Calculated properties

In the lab, Pd (Fm-3m) shows a C44 of 71.37 GPa (single crystal, 293 K, ultrasonic), a Poisson's ratio of 0.39 (fcc), a longitudinal speed of sound of 4540 m/s (fcc, 293 K), a transverse speed of sound of 1900 m/s, or 1.9 km/s (fcc) and a Debye temperature of 275 K. We ran DFT (PBEsol) on Pd [Fm-3m] and found that its elastic stiffness constant C44 is 76.98 GPa, its Poisson's ratio ν_H in the Hill approximation is 0.381, its longitudinal wave speed c_L in a polycrystal is 4.761 km/s, its aggregate shear-wave velocity V_S is 2.085 km/s and its θ_D from elastic constants is 287.2 K.
When 4H-SiC [P6_3mc] (+2% axial strain in the [11-20] direction) is calculated with Tersoff (force field), the strain energy is 5.734 meV/atom and the uniaxial stress (tension positive) is 8.854 GPa.